Calculated properties

Calculations on a Ga atom (neighbours O at 1.82, 1.86 and 1.88 Å; H at 1.61 Å; nearest metal Ga at 3.14 Å; 1.61 Å from the defect) at an O vacancy holding one H (charge +1; as H on metal; the missing O was bonded to 2 In and 1 Ga; nearest metals Ga at 1.9 Å, In at 2.3 Å, In at 2.6 Å, In at 3.2 Å and In at 3.4 Å) in amorphous In-Ga oxide (In:Ga = 2:1) with r²SCAN (remark: not checked against measurements; a learned potential made the glass; without the cell's charged background, about 0.2 eV higher per unit of positive charge; with the core hole its sign may differ) yield a Ga 1s binding energy shift in the initial-state approximation, relative to the Ga mean in the pristine film of 0.48 eV and an initial-state contribution to the Ga 1s binding energy shift, referenced to the same atom with no defect present of 0.51 eV.
With RPBE on rescaled r2SCAN geometries, we obtain for F trapped at a vacancy of N in Nb4N3 (I4/mmm) (the lowest of the inequivalent N sites, F next to 6 Nb) (remark: not checked against measurements; the lowest interstitial has a host atom off its site, which may take a high barrier to reach) a binding energy Eb between the vacancy and the F interstitial (zero-point vibrations omitted, positive if binding is favourable) of 0.85 eV and an Eb(F–vacancy) for interstitial F (positive = bound, incl. r²SCAN ZPE) of 0.85 eV.
With PBEsol (partly with r2SCAN force constants) + T-matrix and Boltzmann transport, we obtain for Br on O's site in beta-Ga2O3 (C2/m) (threefold (two octahedral Ga neighbors) O site, charge +1, no free-carrier scattering, 1e20 defects/cm³, averaged over directions) (remark: the same calculation in r2SCAN missed its lab check on dopants that give free carriers; the defect's scattering is probably a little low) a κL at 200 K of 20.9 W/mK, a κL at 400 K of 10.5 W/mK and a κL at 600 K of 7.10 W/mK.
Calculations on an N atom (in C6H18N3Sn; bonded to 2 C and Sn; accepting an H bond from N) of the adsorbed product of the step N-H* + Sn(NMe2)4 → N-Sn(NMe2)3* + HNMe2 on AlN(10-10) fully covered with Al-NH2 and N-H groups (one NH2 per top Al, one H per top N) (θ = 1.08 nm⁻²) with r2SCAN ΔSCF on r2SCAN+rVV10 geometries (remark: its lab check passed, but had no case like this; the product may have lower forms) yield a N 1s binding energy (referenced to the vacuum level of the adsorbate-free surface, calibrated to one measured line) of 401.84 eV, a N 1s binding energy shift relative to the substrate peak of 0.97 eV, an initial-state N 1s chemical shift referenced to the substrate signal of 0.68 eV and a N 1s core-level shift from the substrate line (final-state part only) of 0.29 eV.
With r²SCAN, we obtain for a Ga atom (with a share of the trapped electrons; neighbours O at 1.85, 1.87 and 1.91 Å; nearest metal In at 2.68 Å; 3.06 Å from the defect) at an O vacancy holding one H (charge -1; as H on metal; the missing O was bonded to 1 In, 2 Ga and 1 Zn; nearest metals Zn at 1.9 Å, Ga at 1.9 Å, In at 2.5 Å, Ga at 2.9 Å and Ga at 3.1 Å) in am-InGaZnO4 (remark: such values missed their lab check; a learned potential made the glass; it may ionize in a larger cell; metals trap two of the electrons, and in HSE06 such forms are almost never as stable as charge +1; includes a lasting rearrangement of the glass; the sign means little, as η is near 1) a NQCC C_Q for Ga-71 of 16.5 MHz and an electric field gradient asymmetry parameter of 0.81.
Calculations on Si(CH3)3Cl/TaC(100) (clean surface) (undissociated, 0.78 molecules/nm²) with r2SCAN+rVV10 (remark: at best metastable, as a reacted form is lower in r2SCAN+rVV10) yield a q_ads (Bader, net) of -0.04 e and an adsorption-induced work function change of -0.77 eV.
Calculations on In-site-doped In2O3 (Ia-3) with [Mn]/([Mn] + [In]) = 3.12% (9.5×10²⁰ cm⁻³) (neutral dopant in a periodic supercell, site coordinated by 6 O, undoped r2SCAN lattice parameters, site symmetry 2, without SOC) with LAK on r2SCAN geometries (remark: not checked against measurements; another form is close in energy, and other methods may prefer it) yield a net magnetisation per impurity atom of 4 μ_B, a Mn magnetic moment of 3.77 μ_B and a magnetic moment on the nearest neighbors of Mn of 0.03 μ_B.
With r²SCAN, we obtain for Hf on the Si site (Hf_{Si}) in CoSi2 (No. 225) (rich limits from the elemental reference phases or the onset of spontaneous vacancy formation, neglecting secondary compound phases) (remark: not checked against measurements) a heat of solution of bulk hafnium at the Co-rich limit of 0.10 eV and a heat of solution of bulk hafnium at the Si-rich limit of 0.71 eV.
With ωB97X-D3(BJ), we obtain for gaseous Si(OCH3)3(SCH3) a μ of 0.85 D.
With r²SCAN, we obtain for a Ga atom (bonded to 4 O; 3.81 Å from the defect) at an O vacancy holding one H (charge +1; as H on metal; the missing O was bonded to 2 Ga and 1 Zn; nearest metals Ga at 2.1 Å, Zn at 2.4 Å, Ga at 2.5 Å, Ga at 2.6 Å and Zn at 3.2 Å) in amorphous Ga-Zn oxide (Ga:Zn = 2:1) (remark: such values missed their lab check; a learned potential made the glass) a NQCC C_Q for Ga-71 of 28.3 MHz and an electric field gradient asymmetry parameter of 0.63.
With HSE06 ΔSCF, we obtain for a Si atom (bonded to 2 O at 1.61 to 1.62 Å, 1 Cl at 2.04 Å and 1 Si at 2.36 Å; bonded to the added Cl; 0.8 Å into the Si from the interface) at a regular Si-Si bond with added Cl (charge 0; spin moment 1 μB; 1.0 Å into the Si from the interface) in a stack of model structure 2 for the SiO2-on-Si(001) system (remark: atoms' shifts narrowly missed their lab check; one small model of the interface; the mean of any spin-split line; the named bond stays whole, and another breaks; the frozen core made Si's shifts 12% too large in test molecules) a change in the same atom's Si 2p binding energy on introducing the defect of 0.76 eV.
With rev-vdW-DF2, we obtain for the band of the Si-N stretch of NH2 bonded to Si (3 modes per cell) at the reacting site before the step N-H* + Hf(NEtMe)4 → N-Hf(NEtMe)3* + HNEtMe on α-cristobalite SiO2(101) with 4.9 NH2 per nm² (1.6 nm² cell) (remark: such values missed their lab check in r2SCAN+rVV10; one of several forms of this termination) a mean harmonic wavenumber weighted by IR intensity of 864 cm-1.
Calculations on N on S's site in zinc-blende ZnS (F-43m) (net spin 1 μB at charge 0 and 0 μB at charge -1) with r²SCAN (remark: one vibration describes it poorly; one charge would lose its carrier to a band; such values missed their lab check) yield an accepting-mode phonon energy ħΩ for charge state 0, along the 0/-1 configuration coordinate of 7 meV, a dimensionless Huang–Rhys coupling constant S for the defect relaxing in charge state -1 from its charge 0 geometry of 42, an accepting-mode phonon energy ħΩ for charge state -1, along the 0/-1 configuration coordinate of 37 meV and an emission FWHM at 0 K for electron capture in charge state 0 of 0.38 eV.
Calculations on H2O2-mediated Sc-N cleavage of cluster ScCl2(H2O)-NHSc(OH)2(H2O) (modelling ScN) in aqueous solution, O-O bond kept (1 M etchant, 3 more waters treated explicitly, bond from the metal to the incoming group forms first) with ωB97M-V/C-PCM//B3LYP-D4 (remark: this method missed its lab check; rough, as its top isn't a saddle; the metal has fewer neighbors than in many solids, so may react far more easily than its film; the metal may hold too few waters; ωB97M-V's barriers on metals are below measured ones; forms with a further bridge, which can be much lower, were left out) yield an activation free energy at 25 °C (largest rise from the reactants or any earlier minimum) of 63.0 kJ mol⁻¹ and a common logarithm of the transition-state theory (TST) rate per bond per second in 1 molar etchant at 25 °C of 1.8.
With a mean-field microkinetic model on rev-vdW-DF2 (worse than guessing on published processes), we obtain for a thermal (non-plasma) ALD process for NiAl on Al-terminated NiAl(100) with sequential Ni(N,N'-diisopropylacetamidinate)2, Al(CH3)3 and H2 exposures (doses: 10 Pa for 2 s then 100 Pa for 10 s then 100 Pa for 10 s, with 5 s purges, iPr-amd: N,N'-diisopropylacetamidinate) (remark: this model missed its lab check; the model has no sink for the precursor's carbon, so any that stays limits growth; no growth of NiAl, with solid AlN favoured; that may be false, as this functional puts deposition too far uphill) a net Al atom uptake per ALD cycle at 300 °C of 0.00 atoms/nm² and a net Ni atom uptake per ALD cycle at 300 °C of 0.00 atoms/nm².
With ωB97X-D3(BJ), we obtain for an intermediate in the gas-phase ligand-exchange reaction Ti(CH3)Cl3 + AlH(CH3)2 → TiH(CH3)Cl2 + Al(CH3)2Cl (singlet state, old and new bonds both present) an aluminum–chlorine distance for the bond that the reaction forms of 2.25 Å and a MBO(Al–Cl) for the bond formed during the reaction of 0.66.